Calculated properties

* Mg4SiGeO8 in I-4: AM05 (remark: doubtful: it includes the strain energy of another functional's geometry) Mg2SiO4–Mg2GeO4 mixing energy (I-42d endmembers as reference) 4.642 meV/atom